Crystal	Symmetry	Theory	Result
Ge2Sn3SiN8	Cm	DFT (PBE)	density 6.535 g/cm³; mean distance to the nearest neighbour 1.981 Å; lattice constant a 10.57 Å; lattice constant b 6.177 Å; lattice constant c 6.105 Å; β of the conventional cell 125.1 °
ordered Mg0.2Cd0.8O	Cm	DFT (PBEsol)	density 6.070 g/cm³; mean distance to the nearest neighbour 2.100 Å; lattice constant a 11.62 Å; lattice constant b 3.480 Å; lattice constant c 8.601 Å; β of the conventional cell 119.3 °
Cd2In3GaS8	C2	DFT (r2SCAN)	density 4.208 g/cm³; mean distance to the nearest neighbour 2.397 Å; lattice constant a 7.936 Å; lattice constant b 11.29 Å; lattice constant c 7.888 Å; β of the conventional cell 90.06 °
MgY2GeSb	Pmc21	DFT (PBEsol)	density 5.608 g/cm³; mean distance to the nearest neighbour 2.861 Å; lattice constant a 4.263 Å; lattice constant b 7.438 Å; lattice constant c 7.406 Å; mean distance from Ge to its nearest neighbour 2.794 Å
Ca2Si2P3Br3	Cm	DFT (PBEsol)	density 3.162 g/cm³; mean distance to the nearest neighbour 2.476 Å; lattice constant a 17.26 Å; lattice constant b 3.960 Å; lattice constant c 7.251 Å; β of the conventional cell 96.33 °
HfTi2SiO8	Pm	DFT (PBEsol)	density 5.816 g/cm³; mean distance to the nearest neighbour 1.887 Å; lattice constant a 4.548 Å; lattice constant b 2.952 Å; lattice constant c 9.151 Å; β of the conventional cell 90.80 °
LuIn3Al4O12	R3	DFT (r2SCAN)	density 6.695 g/cm³; mean distance to the nearest neighbour 1.933 Å; lattice constant a 5.165 Å; lattice constant c 26.39 Å; mean distance from Lu to its 6 nearest neighbours 2.257 Å; mean distance from In to its 6 nearest neighbours 2.206 Å
InGa2AlO6	Cm	DFT (PBEsol)	density 5.586 g/cm³; mean distance to the nearest neighbour 1.858 Å; lattice constant a 12.53 Å; lattice constant b 3.110 Å; lattice constant c 5.904 Å; β of the conventional cell 102.9 °
Mg6SeS2Te3	P-62m	DFT (PBE)	density 4.083 g/cm³; mean distance to the nearest neighbour 2.778 Å; lattice constant a 6.894 Å; lattice constant c 6.638 Å; mean distance from S to its 6 nearest neighbours 2.739 Å; mean distance from Se to its 6 nearest neighbours 2.829 Å
Mg2CuZnO4	Pmmm	DFT (PBEsol)	density 5.339 g/cm³; mean distance to the nearest neighbour 2.087 Å; lattice constant a 3.001 Å; lattice constant b 4.175 Å; lattice constant c 5.997 Å; mean distance from Mg to its 6 nearest neighbours 2.110 Å
HfZrGeSiO8	Pm	DFT (PBEsol)	density 6.510 g/cm³; mean distance to the nearest neighbour 1.901 Å; lattice constant a 4.536 Å; lattice constant b 3.040 Å; lattice constant c 9.222 Å; β of the conventional cell 90.52 °
Y3As2P	Immm	DFT (PBEsol)	density 5.347 g/cm³; mean distance to the nearest neighbour 2.833 Å; lattice constant a 4.028 Å; lattice constant b 5.703 Å; lattice constant c 12.10 Å; mean distance from As to its 6 nearest neighbours 2.863 Å